We ran r2SCAN molecular dynamics on the recoil ejection of SiCl from the surface of bare buckled-dimer Si(100)-p(2×2) + Cl (1.7 nm⁻²) (kick along the outward normal to the group SiCl as a whole, which has 3 Si-Si bonds to the surface and whose Si lies 1.93 Å below the highest atom, 1.18 nm² cell at 0 K, one trajectory after a recoil of 9.227 eV) and found that its SiCl kinetic energy perpendicular to the surface at 122.9 fs is 0.73 eV and its SiCl kinetic energy perpendicular to the surface at 157.04 fs is 0.56 eV.